* SiO2/4H-SiC(11-20), Si on C's site (charge +2; 2.6 Å into the 4H-SiC from the interface; nearest its centre are Si at 0.0 Å, C at 1.9 Å and C at 1.9 Å) in a stack: PBEsol on HSE06 geometries (remark: atoms' shifts narrowly missed their lab check; one small model of the interface; includes a wider rearrangement of the stack; atoms move off their sites) initial-state C 1s binding-energy shift caused by the defect (one atom 1.9 Å from the defect's centre, the 3rd highest in value of 3 sorts there) -0.03 eV, initial-state C 1s binding-energy shift caused by the defect (one atom 1.9 Å from the defect's centre, the 2nd highest in value of 3 sorts there) 0.60 eV, initial-state C 1s binding-energy shift caused by the defect (one atom 1.9 Å from the defect's centre, the highest in value of 3 sorts there) 0.85 eV, initial-state Si 2p binding-energy shift caused by the defect (one atom 2.6 Å from the defect's centre) 0.62 eV, initial-state Si 2p binding-energy shift caused by the defect (one atom 2.9 Å from the defect's centre, the lower in value of 2 sorts there) 0.36 eV, initial-state Si 2p binding-energy shift caused by the defect (one atom 2.9 Å from the defect's centre, the higher in value of 2 sorts there) 0.61 eV